At the MS0 level, Ca2AgN (space group Cmcm) (remark: doubtful: it includes the strain energy of another functional's geometry) shows a formation enthalpy of -0.60 eV/atom.
According to MACE-MPA-0 (machine-learned potential), tetragonal PdBaSiGe2 (space group I4mm) has a formation enthalpy of -0.53 eV/atom.
According to MACE-MPA-0 (machine-learned potential), Mn3NiSn8 (space group P422) (remark: not the ground state) has a formation enthalpy of -0.03 eV/atom.
According to HSE06, monoclinic scandium hafnium zirconium nitride Sc3Hf2ZrN6 (space group C2/m) (remark: doubtful: it includes the strain energy of another functional's geometry) has a formation enthalpy of -2.00 eV/atom.